Simulation summary

compound & system & method & remark & reaction threshold energy from thermochemistry at 0 K [eV] \\
\hline
gas-phase dissociative ionization e⁻ + Sn(tBu) → Sn + tBu⁺ + 2 e⁻ & - & PBE0-D3(BJ)//ωB97X-D3(BJ) & not checked against measurements; an atom's spin-orbit lowering may be too small & 8.43 \\
gas-phase electron-impact dissociative ionization RhH(CO)2 + e⁻ → CO⁺ + RhH(CO) + 2e⁻ & - & CCSD(T)//ωB97X-D3(BJ) & not checked against measurements & 15.58 \\
electron-induced dipolar dissociation (DD) of an isolated TaH molecule into Ta⁺ and H⁻ & - & ωB97M-V//ωB97X-D3(BJ) & not checked against measurements; includes a large, rough spin-orbit shift; a ground state's spin is unsure; an atom's spin-orbit lowering may be too small & 9.28 \\
gas-phase ion-pair formation e⁻ + Cu(acac)(N2) → Cu(acac)⁻ + N2⁺ + e⁻ & acac: acetylacetonato & B2GP-PLYP-D3(BJ)//ωB97X-D3(BJ) & not checked against measurements & 16.14 \\
gas-phase dissociative ionization e⁻ + Si(NMe2)3(OEt) → Si(NMe2)2(OEt) + NMe2⁺ + 2 e⁻ & - & PBE0-D3(BJ)//ωB97X-D3(BJ) & not checked against measurements; a ground state's spin is unsure; the ion is taken intact, though it has a lower isomer & 12.74 \\
dissociative electron attachment to gas-phase SeO2F yielding O⁻ and SeOF & - & ωB97M-V//ωB97X-D3(BJ) & not checked against measurements & 0.89 \\
gas-phase dissociative ionization e⁻ + GeMe3(iPr) → GeMe3 + iPr⁺ + 2 e⁻ & - & PBE0-D3(BJ)//ωB97X-D3(BJ) & not checked against measurements & 10.37 \\
gas-phase dissociative ionization e⁻ + Si(OMe)4 → Si(OMe)3⁺ + OCH3 + 2 e⁻ & - & CCSD(T)//ωB97X-D3(BJ) & not checked against measurements & 11.45 \\
the gas-phase ion-pair formation e⁻ + MoCp(allyl)(CO) → Mo(allyl)(CO)⁺ + Cp⁻ + e⁻ & - & PBE0-D3(BJ)//ωB97X-D3(BJ) & not checked against measurements; a ground state's spin is unsure & 9.20 \\
gas-phase ion-pair formation e⁻ + BMe2(AsH3) → BMe(AsH3)⁺ + CH3⁻ + e⁻ & - & ωB97M-V//ωB97X-D3(BJ) & not checked against measurements; the neutral has a lower form & 10.06 \\
gas-phase dissociative electron attachment e⁻ + FeCp(OH) → Fe(OH)⁻ + Cp & - & PBE0-D3(BJ)//ωB97X-D3(BJ) & not checked against measurements & 2.45 \\
dissociative electron attachment to gas-phase RhI2 yielding I⁻ and RhI & - & PBE0-D3(BJ)//ωB97X-D3(BJ) & not checked against measurements; a ground state's spin is unsure & -0.86 \\
dissociative electron attachment to gas-phase WH2F yielding H⁻ and WHF & - & B2GP-PLYP-D3(BJ)//ωB97X-D3(BJ) & not checked against measurements & 2.49 \\
reaction SnCl2I(g) + e⁻ → SnClI⁻(g) + Cl(g) & - & PBE0-D3(BJ)//ωB97X-D3(BJ) & not checked against measurements & 0.28 \\
gas-phase dissociative ionization e⁻ + PMe2Ph → PMe2⁺ + Ph + 2 e⁻ & - & B2GP-PLYP-D3(BJ)//ωB97X-D3(BJ) & not checked against measurements & 11.51 \\
gas-phase ion-pair formation e⁻ + InF3(NCMe) → InF2(NCMe)⁺ + F⁻ + e⁻ & NCMe: acetonitrile & PBE0-D3(BJ)//ωB97X-D3(BJ) & not checked against measurements & 8.52 \\
the gas-phase dissociative ionization e⁻ + Si(SiH3)Cl → SiCl + SiH3⁺ + 2 e⁻ & - & B2GP-PLYP-D3(BJ)//ωB97X-D3(BJ) & not checked against measurements & 10.40 \\
the gas-phase ion-pair formation e⁻ + SiMe2F(NHSiMe3) → SiMeF(NHSiMe3)⁺ + CH3⁻ + e⁻ & - & ωB97M-V//ωB97X-D3(BJ) & not checked against measurements & 9.97 \\
I⁻ + OsI2⁺ ion-pair channel of gas-phase OsI3 under electron impact & - & CCSD(T)//ωB97X-D3(BJ) & not checked against measurements & 7.65 \\
gas-phase EI fragmentation pathway SeOF + e⁻ → SeF + O⁺ + 2e⁻ & - & B2GP-PLYP-D3(BJ)//ωB97X-D3(BJ) & not checked against measurements & 17.94 \\
the gas-phase dissociative electron attachment e⁻ + Os(OH)3 → Os(OH)2⁻ + OH & - & CCSD(T)//ωB97X-D3(BJ) & not checked against measurements & 1.85 \\
Cl⁻ + WCl3Br⁺ ion-pair channel of gas-phase WCl4Br under electron impact & - & PBE0-D3(BJ)//ωB97X-D3(BJ) & not checked against measurements & 7.25 \\
F⁻ + InFI⁺ ion-pair channel of gas-phase InF2I under electron impact & - & CCSD(T)//ωB97X-D3(BJ) & not checked against measurements & 9.16 \\
gas-phase electron-impact dissociative ionization ClO + e⁻ → O⁺ + Cl + 2e⁻ & - & ωB97M-V//ωB97X-D3(BJ) & not checked against measurements; unsure, as CCSD(T) disagrees & 16.57 \\
gas-phase ion-pair formation e⁻ + NEtMe2 → CH2NMe2⁺ + CH3⁻ + e⁻ & parent molecule: ethyldimethylamine & ωB97M-V//ωB97X-D3(BJ) & not checked against measurements & 8.86 \\
gas-phase EI fragmentation CBr3I + e⁻ → [CBr3]⁺ + I + 2e⁻ & - & ωB97M-V//ωB97X-D3(BJ) & - & 9.39 \\
electron-attachment-induced CO loss from gas-phase Ru(CO)4 giving Ru(CO)3⁻ & - & r2SCAN-D4//ωB97X-D3(BJ) & not checked against measurements & -0.11 \\
gas-phase EI fragmentation NiHBr + e⁻ → [NiBr]⁺ + H + 2e⁻ & - & r2SCAN-D4//ωB97X-D3(BJ) & not checked against measurements; a ground state's spin is unsure & 11.20 \\
gas-phase dissociative ionization e⁻ + Ge(O)Me → GeO + CH3⁺ + 2 e⁻ & - & ωB97M-V//ωB97X-D3(BJ) & not checked against measurements & 10.25 \\
gas-phase dissociative ionization e⁻ + InMe(OAc) → In(OAc) + CH3⁺ + 2 e⁻ & - & ωB97M-V//ωB97X-D3(BJ) & not checked against measurements & 10.49 \\
gas-phase EI fragmentation pathway CH2SH + e⁻ → HSCH + H⁺ + 2e⁻ & parent molecule: sulfanylmethyl radical & B2GP-PLYP-D3(BJ)//ωB97X-D3(BJ) & not checked against measurements & 17.34 \\
reaction BFI(g) + e⁻ → BI⁻(g) + F(g) & - & r2SCAN-D4//ωB97X-D3(BJ) & not checked against measurements & 5.19 \\